Calculated properties

## BaAs2S4 (Cc)
r2SCAN+rVV10 shifted to the HSE06 gap results
RI (long-wavelength limit): 2.50
electronic dielectric constant: 6.25
RI at 589 nm: 2.70
Δn (long-wavelength limit): 0.251
Δn(589 nm): 0.323
Abbe number V_d: 8.6

## K2Tl2HgBr6 (C2/m)
r2SCAN+rVV10 shifted to the HSE06 gap results
RI (long-wavelength limit): 1.99
electronic dielectric constant: 3.94
RI at 589 nm: 2.09
Δn (long-wavelength limit): 0.094
Δn(589 nm): 0.153
Abbe number V_d: 10

## Fr5IBr4 (Immm)
r2SCAN+rVV10 shifted to the HSE06 gap results
RI (long-wavelength limit): 1.67
electronic dielectric constant: 2.79
RI at 589 nm: 1.70
Δn (long-wavelength limit): 0.001
Δn(589 nm): 0.001
Abbe number V_d: 33

## C3H3F3N4 (P21/c)
r2SCAN+rVV10 shifted to the HSE06 gap results
RI (long-wavelength limit): 1.60
electronic dielectric constant: 2.56
RI at 589 nm: 1.62
Δn (long-wavelength limit): 0.239
Δn(589 nm): 0.256
Abbe number V_d: 43